Simulation summary

| compound | space group | case | theory | work function [eV] |
|---|---|---|---|---|
| Nb3Ir2B4 | Immm | (101) surface | r2SCAN | 4.68 |
| La3IrC4 | C2/m | (20-1) surface | r2SCAN+rVV10 | 3.00 |
| Ag$_{5}$Bi$_{4}$S$_{9}$ (silver bismuth sulfide) | I4/mmm | (001)-oriented surface | r2SCAN+rVV10 | 4.62 |
| intermetallic Th$_{5}$Pt$_{2}$In$_{4}$ | Pbam | (100)-oriented surface | r2SCAN | 3.34 |